Relaxed structures from a DFT study of Sn on Al's site at the threading mixed (a+c) dislocation in AlN (P63mc)

They can include metastable forms and reference structures, such as a clean host or a free molecule. Learned potentials proposed many of the starting structures, and made any amorphous part.

The defect in the dipole's cell (Al335N336Sn, charge +1), relaxed in r2SCAN:
672
Lattice="18.421 -18.8895 1.8583 18.7425 18.8895 -2.6399 0 0 9.9566" pbc="T T T"
N 22.888 11.658 -1.556
N 16.712 11.726 -1.482
Al 27.482 7.241 -1.414
N 19.827 11.697 -1.436
N 15.354 14.447 -1.413
Al 25.933 9.858 -1.277
N 18.463 14.417 -1.258
N 21.55 14.377 -1.291
Al 24.43 7.212 -1.085
Al 13.495 9.926 -1.148
Al 26.063 4.586 -1.044
Al 15.111 7.195 -0.999
Al 22.872 9.874 -1.008
Al 24.457 12.522 -1.029
N 20.383 17.097 -0.983
N 17.297 17.153 -0.972
Al 18.261 7.207 -0.887
Al 21.366 7.201 -0.914
Al 16.659 9.903 -0.945
Al 19.786 9.892 -0.899
Al 15.152 12.606 -0.94
Al 27.889 2.042 -0.758
Al 16.836 4.51 -0.797
Al 19.959 4.515 -0.768
Al 23.035 4.52 -0.84
Al 18.303 12.594 -0.804
Al 21.404 12.569 -0.832
Al 31.407 1.263 -0.665
Al 24.847 1.853 -0.664
Al 34.501 1.001 -0.643
Al 18.684 1.815 -0.575
Al 21.771 1.818 -0.596
Al 16.975 15.337 -0.601
Al 20.07 15.284 -0.585
Al 29.57 -0.465 -0.495
Al 23.588 -0.877 -0.368
Al 26.654 -0.793 -0.366
N 31.87 4.68 -0.314
Al 18.909 18.014 -0.28
N 30.288 -4.341 -0.078
Al 25.44 -3.56 -0.09
Al 9.441 0.448 -0.072
Al 33.415 3.716 -0.098
N 7.097 4.414 -0.014
Al 28.578 -3.43 0.118
Al 6.552 0.776 0.052
Al 3.496 0.867 0.058
Al 27.175 -6.249 0.202
Al 13.18 -3.685 0.231
N 28.972 4.654 0.322
N 8.838 7.101 0.308
Al 5.432 3.536 0.387
N 10.376 4.268 0.481
N 27.433 7.256 0.465
N 10.407 9.918 0.467
Al 30.318 -6.195 0.553
N 8.713 -4.667 0.624
Al 8.622 3.429 0.603
N 25.892 9.884 0.607
Al 11.766 -6.373 0.702
Al 30.544 3.902 0.715
Al 7.196 6.205 0.704
N 11.966 7.115 0.657
N 7.167 -7.275 0.782
N 26.048 4.563 0.836
N 24.409 7.213 0.802
N 13.519 9.947 0.768
N 32.634 -1.507 0.889
Al 29.011 6.413 0.88
N 15.126 7.191 0.913
N 22.845 9.89 0.884
N 24.406 12.562 0.858
Al 10.254 -9.018 0.969
Al 10.269 -3.878 0.989
Sn 32.018 -3.488 0.968
N 13.68 4.408 0.965
Al 10.363 6.118 1.046
N 18.268 7.206 1.016
N 21.363 7.2 0.981
Al 27.467 9.013 1.034
N 16.661 9.922 0.961
N 19.775 9.905 1
N 15.151 12.674 0.968
N 27.944 1.963 1.124
N 16.857 4.492 1.111
N 19.976 4.503 1.132
N 23.045 4.507 1.052
N 18.281 12.62 1.098
N 21.366 12.597 1.064
Al 8.741 -6.415 1.194
N 5.814 -4.575 1.157
N 31.438 1.396 1.232
N 24.88 1.823 1.235
Al 11.936 8.965 1.203
N 34.504 1.038 1.263
N 12.505 1.607 1.33
N 15.611 1.759 1.316
N 18.708 1.797 1.328
N 21.798 1.799 1.305
Al 25.977 6.352 1.306
N 20.009 15.32 1.315
N 16.899 15.356 1.298
N 29.559 -0.515 1.373
Al 27.614 3.755 1.391
Al 13.557 6.251 1.42
Al 24.404 8.988 1.365
Al 13.518 11.774 1.367
N 7.791 -1.97 1.493
N 20.532 -0.911 1.54
N 23.615 -0.901 1.531
N 26.678 -0.835 1.527
Al 12.164 3.433 1.543
Al 22.926 6.306 1.543
Al 15.076 9.015 1.461
Al 21.33 8.988 1.549
Al 22.906 11.653 1.533
N 4.72 -1.837 1.598
N 11.322 -1.334 1.631
N 14.357 -0.999 1.635
N 17.446 -0.922 1.572
Al 34.286 -0.783 1.619
Al 24.613 3.634 1.646
Al 16.715 6.309 1.598
Al 19.839 6.308 1.634
Al 18.222 9.007 1.579
Al 16.696 11.718 1.591
Al 19.827 11.684 1.644
N 18.852 18.051 1.616
N 22.325 -14.387 1.71
N 19.209 -14.336 1.724
Al 7.378 -3.751 1.72
N 22.353 -3.619 1.745
Al 15.325 3.577 1.719
Al 15.275 14.443 1.71
N 19.25 -3.617 1.76
N 25.488 -3.589 1.818
Al 31.309 -0.451 1.778
N 9.414 0.481 1.79
Al 18.453 3.609 1.778
Al 21.55 3.609 1.756
N 33.388 3.791 1.772
Al 18.444 14.388 1.817
Al 21.538 14.355 1.793
Al 18.844 -17.975 1.941
N 16.153 -14.267 1.881
N 20.935 -11.685 1.873
N 24.083 -11.735 1.934
N 22.553 -9.018 1.94
N 20.944 -6.317 1.882
N 24.071 -6.318 1.926
N 16.178 -3.637 1.865
N 6.559 0.816 1.941
Al 23.379 0.918 1.948
Al 26.483 1.004 1.892
Al 29.594 1.455 1.937
N 17.837 -11.643 1.97
N 19.433 -8.991 1.96
N 17.846 -6.31 1.963
Al 4.389 -3.646 1.972
N 28.68 -3.465 2.021
Al 14.131 0.829 2.011
N 3.511 0.896 1.956
Al 17.202 0.894 1.994
Al 20.288 0.904 1.981
Al 33.048 2.014 2.032
N 16.343 -8.98 2.128
N 25.698 -9.024 2.065
N 27.221 -6.255 2.111
N 13.154 -3.762 2.098
Al 17.289 17.123 2.105
Al 20.362 17.072 2.093
Al 20.734 -15.294 2.211
N 14.767 -11.607 2.241
N 14.779 -6.343 2.182
Al 19.023 -1.805 2.214
Al 22.108 -1.8 2.194
Al 25.2 -1.757 2.214
Al 28.301 -1.612 2.223
Al 11.174 0.518 2.177
Al 17.667 -15.25 2.291
Al 15.952 -1.827 2.284
Al 9.489 -1.495 2.332
Al 6.342 -1.02 2.274
Al 3.242 -0.925 2.329
N 5.454 3.572 2.294
Al 19.376 -12.577 2.45
Al 22.475 -12.616 2.426
N 13.267 -8.973 2.443
Al 20.819 -4.507 2.384
Al 23.938 -4.496 2.414
Al 12.903 -1.971 2.393
Al 20.985 -9.901 2.514
Al 19.407 -7.198 2.527
Al 22.508 -7.211 2.502
N 30.402 -6.124 2.477
Al 17.744 -4.507 2.456
N 8.637 3.435 2.494
N 30.405 3.694 2.484
Al 16.32 -12.53 2.637
Al 17.902 -9.876 2.617
Al 24.105 -9.93 2.562
Al 25.645 -7.195 2.612
N 11.714 -6.343 2.581
Al 27.116 -4.407 2.567
Al 8.194 1.59 2.649
N 7.225 6.225 2.613
N 11.724 -11.595 2.661
Al 16.346 -7.202 2.691
Al 14.721 -4.553 2.651
Al 5.112 1.742 2.653
Al 2.032 1.804 2.656
Al 27.243 -9.952 2.759
N 10.142 -3.661 2.761
Al 31.954 4.605 2.8
N 28.956 6.364 2.761
Al 14.84 -9.852 2.875
N 10.203 -8.995 2.85
Al 28.785 -7.13 2.877
N 27.421 8.983 2.917
Al 13.295 -12.476 3.03
Al 13.296 -7.207 3.005
Al 7.101 4.373 3.049
N 10.419 6.123 2.968
N 8.685 -6.362 3.073
Al 11.703 -4.554 3.096
N 32.13 -3.452 3.056
N 11.972 8.959 3.119
Al 30.386 -4.327 3.16
N 25.926 6.315 3.192
Al 11.787 -9.85 3.259
N 27.52 3.673 3.257
N 13.584 6.24 3.331
N 24.367 8.969 3.254
N 13.541 11.788 3.282
Al 10.261 -7.246 3.443
N 12.143 3.446 3.434
Al 29.083 4.624 3.44
N 22.887 6.281 3.437
Al 8.807 7.083 3.368
N 15.092 9.017 3.371
N 21.31 8.983 3.445
N 22.887 11.658 3.422
N 34.226 -0.761 3.505
N 24.552 3.591 3.537
N 16.71 6.298 3.503
N 19.815 6.292 3.534
N 18.218 9.01 3.482
Al 10.376 9.9 3.529
N 16.702 11.743 3.498
N 19.825 11.699 3.543
N 7.277 -3.666 3.586
N 31.298 -0.514 3.643
N 15.302 3.558 3.625
Al 10.42 4.291 3.565
Al 27.482 7.24 3.564
N 15.292 14.508 3.623
Al 8.832 -4.625 3.741
N 18.42 3.585 3.681
N 21.504 3.577 3.655
Al 11.948 7.117 3.717
Al 25.933 9.858 3.701
N 18.461 14.42 3.719
N 21.549 14.378 3.687
N 18.854 -17.947 3.842
N 23.333 0.878 3.849
N 26.437 0.952 3.795
N 29.544 1.343 3.823
Al 13.497 9.931 3.832
Al 7.215 -7.256 3.88
N 4.317 -3.6 3.864
N 14.104 0.795 3.906
N 17.167 0.861 3.893
N 20.246 0.87 3.881
N 33.029 2.056 3.912
Al 26.063 4.585 3.934
Al 24.43 7.212 3.894
Al 24.457 12.522 3.949
Al 32.639 -1.617 4.012
Al 13.657 4.447 4.026
Al 15.111 7.197 3.979
Al 16.654 9.914 4.031
Al 22.871 9.874 3.97
Al 15.136 12.643 4.037
N 20.383 17.099 3.995
N 17.301 17.159 4.004
N 20.748 -15.268 4.114
N 18.984 -1.838 4.113
N 22.073 -1.834 4.095
N 25.172 -1.799 4.115
N 28.264 -1.685 4.119
N 11.155 0.55 4.052
Al 23.035 4.52 4.138
Al 18.259 7.21 4.091
Al 21.365 7.201 4.064
Al 19.785 9.894 4.079
Al 21.403 12.57 4.146
N 17.668 -15.222 4.186
N 15.911 -1.866 4.18
N 9.429 -1.387 4.234
N 6.281 -0.966 4.177
N 3.181 -0.88 4.229
Al 27.89 2.04 4.223
Al 16.836 4.51 4.181
Al 19.959 4.516 4.21
Al 18.299 12.599 4.175
N 19.374 -12.558 4.346
N 22.488 -12.593 4.328
Al 5.828 -4.598 4.255
N 17.703 -4.535 4.349
N 20.793 -4.529 4.284
N 23.927 -4.518 4.32
N 12.883 -2.026 4.272
Al 34.496 1 4.334
Al 31.408 1.263 4.324
Al 24.848 1.852 4.314
N 20.981 -9.893 4.414
N 19.384 -7.207 4.424
N 22.503 -7.217 4.406
Al 12.505 1.67 4.4
Al 15.594 1.788 4.39
Al 18.684 1.816 4.403
Al 21.771 1.818 4.382
Al 16.964 15.341 4.366
Al 20.068 15.285 4.393
N 16.302 -12.508 4.523
N 17.881 -9.87 4.51
N 24.119 -9.923 4.469
N 25.662 -7.205 4.525
N 14.66 -4.588 4.536
N 27.123 -4.44 4.485
Al 29.569 -0.47 4.481
N 8.141 1.654 4.54
Al 17.379 -17.029 4.571
N 16.304 -7.216 4.58
Al 7.739 -2.045 4.593
Al 17.428 -0.898 4.649
Al 20.509 -0.892 4.617
Al 23.59 -0.878 4.61
Al 26.661 -0.798 4.611
N 1.983 1.844 4.554
N 5.068 1.789 4.552
N 27.274 -9.957 4.674
Al 4.692 -1.869 4.675
Al 11.293 -1.215 4.727
Al 14.343 -0.957 4.711
N 31.867 4.678 4.665
Al 18.908 18.015 4.699
Al 19.248 -14.367 4.807
Al 22.347 -14.416 4.784
N 14.8 -9.862 4.761
N 28.83 -7.142 4.791
Al 19.235 -3.598 4.838
Al 22.328 -3.6 4.818
N 13.247 -12.505 4.909
N 13.239 -7.235 4.889
Al 16.177 -3.611 4.95
Al 25.453 -3.561 4.885
Al 9.441 0.448 4.906
Al 33.413 3.716 4.882
Al 16.214 -14.303 4.974
Al 20.949 -11.697 4.951
Al 24.076 -11.748 5.003
Al 19.443 -8.988 5.042
Al 22.545 -9.016 5.014
Al 17.85 -6.296 5.046
Al 20.934 -6.304 4.96
Al 24.049 -6.305 4.999
N 11.619 -4.634 4.965
N 30.363 -4.3 5.027
Al 6.551 0.776 5.03
Al 3.495 0.867 5.036
N 7.097 4.413 4.964
Al 17.872 -11.655 5.057
N 11.74 -9.877 5.14
Al 25.675 -9.028 5.132
Al 28.627 -3.444 5.129
Al 16.37 -8.977 5.217
Al 27.187 -6.247 5.178
Al 13.18 -3.685 5.209
Al 14.821 -11.629 5.334
N 10.203 -7.279 5.322
Al 14.801 -6.322 5.276
N 28.97 4.653 5.301
N 8.837 7.099 5.285
Al 5.432 3.536 5.365
N 27.432 7.255 5.444
N 10.404 9.913 5.445
Al 13.31 -8.983 5.538
Al 30.348 -6.158 5.545
N 10.375 4.268 5.459
N 8.713 -4.668 5.602
Al 8.621 3.429 5.58
N 11.966 7.114 5.636
N 25.892 9.884 5.585
Al 11.766 -6.373 5.681
Al 30.541 3.901 5.698
Al 7.195 6.204 5.682
N 13.518 9.943 5.749
Al 11.784 -11.621 5.76
N 7.167 -7.275 5.761
N 26.049 4.562 5.814
N 24.409 7.213 5.78
N 24.406 12.561 5.836
Al 10.253 -9.019 5.948
N 32.635 -1.582 5.911
N 13.68 4.408 5.944
Al 29.011 6.413 5.859
N 15.126 7.19 5.892
N 16.663 9.918 5.938
N 22.846 9.89 5.862
N 15.153 12.657 5.942
Al 10.269 -3.878 5.968
N 23.045 4.507 6.03
Al 10.362 6.117 6.024
N 18.269 7.205 5.994
N 21.363 7.2 5.96
Al 27.467 9.013 6.012
N 19.775 9.904 5.979
N 21.367 12.597 6.042
N 5.814 -4.575 6.135
Al 32.244 -3.399 6.108
N 27.943 1.961 6.104
N 16.857 4.491 6.089
N 19.976 4.502 6.11
N 18.28 12.62 6.078
Al 8.741 -6.415 6.172
N 34.503 1.042 6.236
N 31.438 1.379 6.215
N 24.878 1.823 6.213
Al 11.935 8.963 6.179
N 29.549 -0.518 6.349
N 12.504 1.607 6.308
N 15.611 1.758 6.294
N 18.708 1.797 6.306
N 21.797 1.799 6.283
Al 25.977 6.351 6.284
Al 24.405 8.987 6.343
Al 13.513 11.774 6.339
N 20.012 15.32 6.293
N 16.913 15.362 6.267
Al 27.614 3.752 6.371
Al 13.557 6.251 6.398
Al 15.077 9.014 6.437
N 17.33 -16.992 6.466
N 7.791 -1.971 6.471
N 20.532 -0.911 6.518
N 23.614 -0.901 6.509
N 26.674 -0.837 6.505
Al 12.164 3.433 6.521
Al 22.926 6.306 6.521
Al 21.331 8.988 6.527
Al 22.907 11.653 6.511
N 4.72 -1.836 6.576
N 11.322 -1.334 6.609
N 14.357 -0.999 6.613
N 17.445 -0.922 6.55
Al 34.276 -0.784 6.577
Al 24.613 3.634 6.624
Al 16.716 6.308 6.576
Al 19.84 6.307 6.612
Al 18.223 9.005 6.556
Al 16.698 11.711 6.565
Al 19.828 11.684 6.621
Al 15.29 14.435 6.622
N 18.856 18.052 6.597
N 22.324 -14.387 6.688
N 19.208 -14.337 6.703
Al 7.378 -3.751 6.698
N 19.25 -3.617 6.738
N 22.351 -3.619 6.723
Al 31.307 -0.49 6.736
Al 15.325 3.577 6.697
Al 21.55 3.609 6.734
N 16.178 -3.637 6.843
N 25.483 -3.591 6.794
N 9.414 0.481 6.768
Al 18.453 3.609 6.756
N 33.387 3.788 6.751
Al 18.446 14.389 6.793
Al 21.54 14.354 6.771
Al 18.842 -17.976 6.92
N 16.152 -14.268 6.859
N 20.934 -11.685 6.851
N 24.082 -11.735 6.912
N 17.836 -11.643 6.948
N 19.433 -8.991 6.938
N 22.552 -9.018 6.918
N 17.846 -6.31 6.941
N 20.944 -6.317 6.86
N 24.069 -6.319 6.905
N 6.559 0.816 6.92
N 3.511 0.896 6.934
Al 23.378 0.918 6.926
Al 26.48 1.003 6.869
Al 29.591 1.427 6.91
N 25.697 -9.026 7.043
Al 4.389 -3.645 6.95
N 28.665 -3.468 7.03
Al 14.131 0.829 6.989
Al 17.202 0.894 6.972
Al 20.287 0.904 6.959
Al 33.046 2.009 7.01
N 16.343 -8.98 7.107
N 27.217 -6.259 7.089
N 13.154 -3.762 7.076
Al 17.294 17.122 7.078
Al 20.365 17.071 7.071
Al 20.733 -15.295 7.189
N 14.767 -11.608 7.219
N 14.779 -6.343 7.16
Al 19.023 -1.805 7.192
Al 22.107 -1.8 7.172
Al 25.197 -1.759 7.191
Al 28.291 -1.609 7.203
Al 11.174 0.518 7.155
Al 17.666 -15.251 7.27
Al 15.952 -1.827 7.262
Al 9.488 -1.495 7.31
Al 6.342 -1.02 7.252
Al 3.241 -0.924 7.307
N 5.453 3.572 7.273
Al 19.375 -12.577 7.428
Al 22.475 -12.617 7.404
N 13.266 -8.973 7.421
Al 17.744 -4.507 7.434
Al 20.818 -4.507 7.362
Al 23.934 -4.497 7.39
Al 12.903 -1.971 7.371
Al 20.984 -9.901 7.492
Al 24.104 -9.931 7.539
Al 19.407 -7.199 7.506
Al 22.507 -7.211 7.48
N 30.392 -6.149 7.458
Al 27.097 -4.415 7.543
N 8.637 3.435 7.472
N 30.41 3.698 7.466
Al 16.319 -12.531 7.615
N 11.723 -11.596 7.639
Al 17.902 -9.876 7.596
Al 25.643 -7.198 7.589
N 11.714 -6.343 7.56
Al 14.72 -4.553 7.63
Al 8.194 1.589 7.627
Al 5.112 1.742 7.632
Al 2.032 1.804 7.634
N 7.224 6.224 7.591
Al 27.241 -9.954 7.735
Al 16.346 -7.202 7.669
N 10.142 -3.661 7.739
N 28.956 6.365 7.739
N 10.203 -8.995 7.829
Al 28.783 -7.136 7.848
Al 31.956 4.608 7.778
Al 14.84 -9.853 7.853
N 10.418 6.122 7.947
N 27.421 8.984 7.896
Al 13.294 -12.477 8.008
Al 13.296 -7.207 7.984
Al 30.356 -4.299 7.961
N 32.159 -3.441 7.996
Al 7.101 4.372 8.027
N 8.685 -6.362 8.051
Al 11.703 -4.554 8.074
N 11.969 8.958 8.097
Al 11.787 -9.85 8.237
N 27.52 3.674 8.236
N 25.926 6.315 8.17
N 24.367 8.969 8.232
N 13.584 6.24 8.309
Al 8.806 7.081 8.347
N 15.092 9.017 8.349
N 13.534 11.791 8.261
Al 10.261 -7.247 8.421
N 12.143 3.446 8.412
Al 29.084 4.625 8.417
N 22.887 6.281 8.415
N 21.311 8.982 8.423
N 34.247 -0.746 8.467
N 24.552 3.591 8.515
Al 10.419 4.29 8.544
N 16.71 6.297 8.481
N 19.816 6.291 8.512
N 18.221 9.005 8.46
Al 10.37 9.892 8.508
N 7.277 -3.666 8.564
N 31.289 -0.514 8.604
N 15.302 3.558 8.604
N 21.505 3.577 8.633
Al 8.832 -4.625 8.72
N 18.42 3.585 8.66
Al 11.947 7.116 8.696
N 18.854 -17.946 8.821
N 4.318 -3.6 8.842
N 23.333 0.878 8.828
N 26.436 0.953 8.773
N 29.541 1.343 8.799
Al 7.216 -7.256 8.858
Al 32.662 -1.588 8.923
N 14.104 0.795 8.884
N 17.167 0.861 8.871
N 20.246 0.87 8.86
N 33.031 2.054 8.891
N 11.155 0.55 9.03
Al 13.656 4.446 9.005
N 20.748 -15.268 9.092
N 18.984 -1.838 9.091
N 22.072 -1.834 9.073
N 25.17 -1.799 9.093
N 28.259 -1.678 9.1
N 17.668 -15.222 9.165
Al 5.829 -4.598 9.233
N 15.911 -1.866 9.158
N 9.429 -1.387 9.212
N 6.282 -0.966 9.155
N 3.183 -0.879 9.207
N 19.373 -12.558 9.324
N 22.487 -12.594 9.306
N 17.703 -4.535 9.328
N 20.791 -4.529 9.263
N 23.921 -4.519 9.298
N 12.883 -2.026 9.25
N 20.98 -9.893 9.392
N 24.117 -9.924 9.447
N 19.384 -7.207 9.402
N 22.501 -7.218 9.384
Al 12.505 1.67 9.378
Al 15.594 1.787 9.368
Al 17.377 -17.03 9.548
N 16.301 -12.509 9.501
N 17.881 -9.87 9.488
N 25.657 -7.208 9.502
N 14.66 -4.588 9.514
N 27.099 -4.447 9.458
N 8.142 1.654 9.518
N 1.985 1.845 9.533
N 5.069 1.789 9.531
N 16.304 -7.216 9.558
Al 7.74 -2.045 9.571
Al 17.427 -0.898 9.628
Al 20.508 -0.892 9.595
N 27.271 -9.96 9.652
N 14.8 -9.861 9.739
Al 4.694 -1.869 9.653
Al 11.293 -1.215 9.705
Al 14.343 -0.957 9.689
Al 19.248 -14.368 9.785
Al 22.347 -14.416 9.763
N 28.814 -7.151 9.768
Al 19.234 -3.598 9.817
Al 22.324 -3.599 9.797
N 13.248 -12.503 9.887
Al 20.949 -11.697 9.93
N 13.239 -7.235 9.868
Al 20.933 -6.304 9.938
N 11.619 -4.634 9.943
Al 16.176 -3.61 9.928
Al 16.214 -14.304 9.952
Al 17.872 -11.655 10.035
Al 24.076 -11.749 9.981
Al 19.443 -8.988 10.02
Al 22.545 -9.017 9.993
Al 17.85 -6.296 10.025
Al 24.045 -6.306 9.978
N 11.74 -9.876 10.119
Al 25.672 -9.03 10.111
Al 16.37 -8.977 10.196
Al 14.822 -11.628 10.313
N 10.203 -7.278 10.301
Al 14.8 -6.321 10.255
Al 13.31 -8.983 10.516
Al 11.784 -11.621 10.738
N 17.332 -16.99 11.446
